Simulation summary

According to r2SCAN, substitutional vanadium on the In site in L12 Pt3In (space group Pm-3m) (1 of 8 replaced) has a substitution energy E_sub of -0.63 eV.
At the SevenNet-0 (machine-learned potential) level, La2NiSb (space group Pnma) shows a V/N of 27.7 Å³/atom.
According to PBEsol, LaPbO2Cl (space group P2_1/m) has a formation energy per atom of -2.37 eV/atom.
At the PBEsol level, substitutional Cd on the Zn site (site 2 of 3) in Ba2Au3Zn4Sn (space group C222) (1 of 12 replaced) shows a DOS within ~0.4 eV of EF of 0.500 states/eV per atom.